First-principles data

HSE06 on r2SCAN+rVV10 geometries predicts that B1-phase GaN with Zn occupying 16.7% and Si occupying 16.7% of cation sites (fully relaxed, single Ga32Zn8Si8N48 SQS) (remark: the same calculation in r2SCAN+rVV10 missed its lab check) has an energy relative to the wurtzite phase of 863.8 meV per formula unit.
LAK + Landauer transport gives the Al-rich antiphase domain boundary on (1 0 0), displacement 1/2[1 -1 1], in CsCl-type NiAl (remark: the same calculation in r2SCAN missed its lab check on pure metals' clean boundaries) a specific resistance of 0.590 fΩ m², a mean electron reflection probability of 36.6 % and a Landauer conductance per area of 0.6208 ×10¹⁵ S/m².